Computed values

formula & case & method & remark & result \\
\hline
bare TiN(100) & surface Ti atom (bonded to H and 5 N; 0.1 Å below the adsorbate-free surface's top heavy atom; one of 2 alike) beside intact adsorbed SiH4, coverage 0.86 per nm² & r2SCAN+rVV10 & - & Ti–H bond length 1.95 Å; distance from Ti to its nearest bonded N neighbour 2.03 Å; maximum Ti–N bond length 2.21 Å \\
bare C54-TiSi2(001) & surface Ti atom (bonded to H and 8 Si; level with the adsorbate-free surface's top heavy atom) beside intact adsorbed SiH2Cl2, coverage 0.64 per nm² & r2SCAN+rVV10 & the thin slab distorts; the surface is metastable, as it has a lower form; at best metastable, as a reacted form is lower & Ti–H bond length 1.98 Å; distance from Ti to its nearest bonded Si neighbour 2.55 Å; maximum Ti–Si bond length 2.89 Å \\